DFT results

* gas-phase dissociative electron attachment e⁻ + CuCp(C2Me2) → Cu(C2Me2)⁻ (as loosely held pieces) + Cp, C2Me2: 2-butyne: ωB97M-V//ωB97X-D3(BJ) (remark: not checked against measurements) thermochemical reaction threshold ΔE(0 K) 2.70 eV
* bare W(110) surface, tricarbonyl(trimethylenemethane)ruthenium adsorbed, 1.13 nm² cell: transition-state theory on r2SCAN+rVV10 (remark: the adsorbed molecule has a nearly broken bond) Ea(molecular desorption, 250 °C) in the Arrhenius rate law 6.28 eV, log10 of the frequency factor for molecular desorption in s⁻¹ at 250 °C 20.8, common logarithm of k_des in s⁻¹ for the molecularly adsorbed species leaving intact at 150 °C -54.1, common logarithm of k_des in s⁻¹ for the molecularly adsorbed species leaving intact at 250 °C -39.7, common logarithm of k_des in s⁻¹ for the molecularly adsorbed species leaving intact at 350 °C -30.1, common logarithm of k_des in s⁻¹ for the molecularly adsorbed species leaving intact at 450 °C -23.1
* the reactant complex of the gas-phase ligand exchange Rh(C2H4)2Cp + Al(CH3)3 → Rh(C2H4)2(CH3) + Al(CH3)2Cp, singlet: ωB97X-D3(BJ) entropy difference ΔS vs. free reactants (298 K, 1 bar) -206.9 J/(mol K), r_Rh–Al (extra reactant–reactant bond) 2.88 Å, Mayer bond order for the additional inter-reactant Rh-Al bond 0.14, q_Hirshfeld (first reactant fragment) 0.33 e
* SiC (No. 186), (3,3) stacking fault on (0001), 4H polytype, Zhdanov numbers counted towards the Si face, repeated every 55 Å: HSE06 on r2SCAN geometries calculated decrease in band gap 0.254 eV, ΔE_VBM (E_VBM minus that of the perfect crystal) 0.013 eV, ΔEc relative to the perfect crystal (positive = higher in energy) -0.241 eV, calculated energy gap Eg of the pristine crystal (no fault) 3.139 eV
* gas-phase reaction Ba(OH)2⁻ → Ba(OH)⁻ + OH: ωB97M-V//ωB97X-D3(BJ) (remark: not checked against measurements) ΔE_diss(0 K) 4.13 eV
* SiO2 (amorphous, 4.1 surface OH per nm²), Si atom (in Cl4Si2; bonded to 3 Cl and Si) of the adsorbed product of the step O-H* + O-Si(SiCl3)Cl2* → (O)2Si(SiCl3)Cl* + HCl (earlier: Si2Cl6 binds at O-H and loses Cl as HCl; SiCl3 = trichlorosilyl), coverage 0.69 per nm²: r2SCAN on r2SCAN+rVV10 geometries (remark: one small patch, and a learned potential made the glass; the surface is metastable, as it has a lower form; the product may have lower forms) Bader charge on Si in the ground state 2.05 e, atoms-in-molecules (AIM) charge on Si with the core vacancy present and its charge counted 1.37 e, core-hole-induced increase in the adsorbate's Bader electron count (overestimates CT) 0.10
* CoO (No. 160): optB88-vdW//rev-vdW-DF2 (remark: not checked against measurements; has imaginary modes; open d shells are described poorly without a U) harmonic-phonon reaction free energy for formation from solid Co and O2 gas (200 °C, 1 bar) -0.721 eV/atom, harmonic-phonon reaction free energy for formation from solid Co and O2 gas (300 °C, 1 bar) -0.684 eV/atom, harmonic-phonon reaction free energy for formation from solid Co and O2 gas (400 °C, 1 bar) -0.648 eV/atom
* β-Si3N4(0001) with surface densities of 6.0 nm⁻² for NH2 and 6.0 nm⁻² for NH, band of the bend of NH bonded to two Si (the 2nd highest in wavenumber of 4 such; one mode per cell) at the reacting site after the step N-HfCl3* + NH3 → N-HfCl2(NH2)* + HCl (earlier: HfCl4 binds at N-H and loses Cl as HCl), 1.5 nm² cell: rev-vdW-DF2 (remark: such values missed their lab check in r2SCAN+rVV10; the product may have lower forms) vibrational frequency in the harmonic approximation 1122 1/cm
* the gas-phase ion-pair formation e⁻ + CuH(hfac) → CuH⁺ + hfac⁻ + e⁻, hfac: hexafluoroacetylacetonato: ωB97M-V//ωB97X-D3(BJ) (remark: not checked against measurements) thermochemical reaction threshold ΔE(0 K) 8.10 eV
* 180° domain wall parallel to (11-20) in Al0.667Sc0.333N (wurtzite, P6_3mc), the armchair inversion boundary, one random arrangement of 240 sites: r2SCAN+rVV10 avg. Al bond length, mid-domain 1.911 Å, avg. Sc bond length, mid-domain 2.076 Å, mean bond length dav of Al in the domain-wall layer 1.907 Å, mean bond length dav of Sc in the domain-wall layer 2.085 Å
* Mo3Si (No. 223): r2SCAN (remark: not checked against measurements) ballistic conductance per cross-sectional area of the bulk crystal for [1-21] transport at 300 K 0.793 ×10¹⁵ S/m²
* gas-phase dissociative ionization e⁻ + InMe(OSiH3) → InMe + SiH3O⁺ (rearranged) + 2 e⁻: ωB97M-V//ωB97X-D3(BJ) (remark: not checked against measurements) thermochemical reaction threshold ΔE(0 K) 8.85 eV
* reactant complex of the gas-phase reaction Si(CH3)2(N(CH3)2)2 + SiH3NHSiH3 → Si(CH3)2(N(CH3)2)(N(SiH3)2) + HN(CH3)2, singlet; second reactant: a molecular model of an imide bridge; surface modeled: silicon nitride: ωB97X-D3(BJ) r(Si–N) of the scissile bond 1.75 Å, Mayer bond order of the Si–N bond broken in the reaction 0.95, r(H–N) of the scissile bond 1.02 Å, Mayer bond order of the H–N bond broken in the reaction 0.84, Si–N separation for the bond created by the reaction 3.98 Å, Mayer bond order (MBO) of the Si–N bond created during the reaction 0.00
* B4-type AlN with 8.33% of its cation sites occupied by Y, columnar dopant ordering along the c axis, stress-free, Al44Y4N48 cell, uniform polarization reversal through the layered hexagonal structure: HSE06 on r2SCAN+rVV10 geometries calculated electronic band gap (at the transition state) 3.92 eV
* aqueous conversion of [Zr(C2O4)(H2O)6]²⁺ (dodecahedral, singlet, ligand bound by 2 carboxyl O) to [Zr(C2HO4)(OH)(H2O)4]²⁺ (pentagonal bipyramidal, singlet, ligand bound by 2 carboxyl O, protonated at carboxyl O), balanced by liquid water; ligand, in any protonation state: oxalate: LC-ωPBE-D3(BJ)/SMD//B3LYP-D4 with no outer waters (remark: not checked against measurements) standard Gibbs energy difference (products − reactants) at 25 °C 21.2 kJ mol⁻¹
* GaSb (F-43m), slip by 1/2[1-10] on (111), in the shuffle set, under 2% compressive biaxial strain in the plane: r2SCAN (remark: not checked against measurements) unstable stacking-fault energy, also relaxed sideways 931 mJ/m², fractional slip displacement at the energy maximum, with lateral as well as normal relaxation 0.5
* R-stacked bilayer H-MoTe2 along the AbA BcB → AbA CaC sliding path, at -1% biaxial strain, sites lettered from the bottom, anions in capitals: optB86b-vdW (remark: the same calculation in r2SCAN+rVV10 missed its lab check; sensitive to the choice of valence shells) Frenkel–Kontorova width of a shear-type domain wall 3.48 nm
* non-crystalline InGaZnO4 formed by cooling at 270 kelvin per picosecond, Ga atom (neighbours O at 1.81, 1.89, 2.01 and 2.15 Å; H at 1.67 Å; nearest metal Zn at 3.11 Å; 1.67 Å from the defect) at an O vacancy holding one H (charge -1; as H on metal; the missing O was bonded to 1 In and 2 Ga; nearest metals Ga at 1.7 Å, Ga at 1.8 Å, In at 2.5 Å, Ga at 3.4 Å and Zn at 3.4 Å): HSE06 on r2SCAN geometries (remark: such values missed their lab check; a learned potential made the glass; metals trap two of the electrons, and in HSE06 such forms are almost never as stable as charge +1; includes a lasting rearrangement of the glass) quadrupole interaction constant C_Q of the ⁷¹Ga nucleus -23.2 MHz, electric field gradient asymmetry parameter 0.17
* a-HfO2 with an OH site density of 6.7 sites/nm², reaction [C4H12NSi]* + Ru(tmm)(CO)3 → [C4H12NSi]Ru(tmm)(CO)2* + CO (Ru(tmm)(CO)3 = tricarbonyl(trimethylenemethane)ruthenium) at a full inhibitor layer of bis(dimethylamino)dimethylsilane (bound by SiMe2(NMe2)2 + H* → SiC4H12N* + C2H7N; 1.7 per nm²), less one molecule per cell,, 1.19 nm² cell, gas at 10 Pa: transition-state theory on HSE06-D3(BJ)//r2SCAN+rVV10 (remark: not checked against measurements; an unconfirmed saddle; one patch of a glass that a learned potential made; with estimated vibrations) log k (base 10, k in s⁻¹) for the surface reaction from the adsorbed state at 250 °C -12.9
* hydrogenated amorphous silicon nitride (SiN:H) with 20% H (modelled as Si44N62H26), one H2O molecule, at one cell's lowest site, centred 2.05 Å from the nearest atom of the undisturbed glass, closest contact H to N 1.86 Å, at rest: r2SCAN+rVV10 (remark: the glass is a bond-switching model; for the intact gas, which may also react with the glass) 7th highest harmonic vibrational wavenumber of the guest in the rigid glass 260 1/cm, 8th highest harmonic vibrational wavenumber of the guest in the rigid glass 190 1/cm, 9th highest harmonic vibrational wavenumber of the guest in the rigid glass 130 1/cm
* Si–O scission in Si(OH)3-OH by H2SO4(aq), 3 further explicit waters, etchant at 1 mol/L, its parts already together, associative path: r2SCAN-D4/SMD//B3LYP-D4 (remark: this method missed its lab check) largest free energy barrier at 25 °C measured from the reactants or any preceding minimum 46.6 kJ mol⁻¹, per-bond log10 TST rate (rate in s⁻¹) for 1 M preassociated etchant at T = 25 °C 4.6
* gaseous aniline, C atom (bonded to H and 2 C; C-C 1.39 to 1.40 Å; one of 2 alike), isolated molecule: r2SCAN on r2SCAN+rVV10 geometries Bader charge on C in the ground state 0.14 e, atoms-in-molecules (AIM) charge on C with the core vacancy present and its charge counted -1.23 e
* the gas-phase dissociation LaCl3 → LaCl2 + Cl: PBE0-D3(BJ)//ωB97X-D3(BJ) (remark: not checked against measurements) bond strength (BDE, 0 K) 5.23 eV
* wurtzite ZnO (P63mc), vacancy of O next to a vacancy of Zn, charge +2, spin 1, about Cs symmetry, nucleus: Zn with 4 O at 1.90 to 2.00 Å, 4.69 Å from the atom with the most spin: r2SCAN on HSE06 geometries (remark: the isotropic part lacks core polarization) ⁶⁷Zn Fermi contact parameter a -5.16 MHz, ⁶⁷Zn anisotropic hyperfine constant b (A∥ = a + 2b) 0.75 MHz
* cyclo[CH(SiI3)CHCHCHCH]* → Cp(ads) + SiI3* on the Co/Si-terminated (100) surface of CoSi: r2SCAN+rVV10//rev-vdW-DF2 (remark: the same calculation in rev-vdW-DF2 missed its lab check; the slab's lower magnetic state isn't used) activation energy from the adsorbed reactant 0.84 eV, transition-state level on the energy profile, with the gas-phase reactant as zero -1.70 eV
* 1L MoS2 covered by amorphous Al2O3, Mo atom (bonded to 6 S at 2.39 Å; 3.1 Å into the monolayer MoS2 from the interface) in a stack: PBEsol ΔSCF on HSE06+D3(BJ) geometries (remark: atoms' shifts narrowly missed their lab check; one small model of the interface) core-level Mo 3d binding-energy shift (relative to the mean line inside the monolayer MoS2) 0.01 eV, initial-state part of the Mo 3d shift (relative to the mean line inside the monolayer MoS2) 0.01 eV, final-state (screening) part of the Mo 3d shift (relative to the mean line inside the monolayer MoS2) 0.00 eV
* gaseous TiCpCl3: PBE0-D3(BJ) min. d(Ti-C) (central atom–ligand) 2.338 Å, longest titanium-carbon distance from centre to ligand 2.350 Å, d(Ti-Cl), centre to ligand 2.213 Å, IAO atomic charge at the Ti center 1.20 e, central-atom Ti charge from Bader charge analysis 1.98 e
* a-Al2O3 with an OH site density of 7.2 sites/nm², reaction O-H* + SiMe2(nOct)(NMe2) → O-SiMe2(nOct)* + HNMe2 (SiMe2(nOct)(NMe2) = (dimethylamino)dimethyl(octyl)silane), 2.22 nm² cell, gas at 10 Pa: transition-state theory on r2SCAN+rVV10 (remark: this method missed its lab check on sticking probabilities; a lower path may exist; crowded by its periodic images; one patch of a glass that a learned potential made; the slab has a lower form) Arrhenius activation energy of the surface reaction starting from the adsorbed state at 250 °C 1.18 eV, lg(A/s⁻¹) for the forward reaction of the adsorbed reactant, T = 250 °C 13.1, log k (base 10, k in s⁻¹) for the surface reaction from the adsorbed state at 250 °C 1.7
* gaseous Mo(C2H4)⁻, quartet, anion of: (ethylene)molybdenum: r2SCAN-D4//ωB97X-D3(BJ) (remark: a ground state's spin is unsure) E(sextet) − E(quartet) -0.06 eV
* the aqueous cleavage of the Si-O bond of SiF3-OSi(OH)2F (a cluster model of SiO2) by H3PO4, 3 further explicit waters, etchant at 1 mol/L, associative path: LC-ωPBE-D3(BJ)/SMD//B3LYP-D4 (remark: this method missed its lab check; in ωB97M-V/SMD it lies below a neighboring minimum, so is no barrier from that side) ΔG‡ for H transfer via TS3 measured from the separated reactants at 25 °C 21.8 kJ mol⁻¹
* gas-phase reaction Sn(vinyl)Cl3 → SnCl3 + vinyl: a collision-limit estimate on r2SCAN-D4//PBE0-D3(BJ) (remark: not checked against measurements) log10 of an upper bound on the high-pressure rate constant in s⁻¹ at 200 °C -11.5, log10 of an upper bound on the high-pressure rate constant in s⁻¹ at 300 °C -6.2, log10 of an upper bound on the high-pressure rate constant in s⁻¹ at 400 °C -2.5
* O at the Σ27 (115)[1-10] symmetric tilt grain boundary in fcc Cu, interstitial, 1.0 solute atoms per nm²: PBEsol + Landauer transport (remark: the same calculation in r2SCAN missed its lab check on pure metals' clean boundaries; may depend on the cell's size; may not be converged; the boundary changed form in its last relaxation) solute-induced increase in specific grain boundary resistance 0.111 fΩ m², area-normalized resistance 0.233 fΩ m², electron reflection coefficient R (mean) 20.8 %, specific Landauer conductance (per unit area) 0.8961 ×10¹⁵ S/m²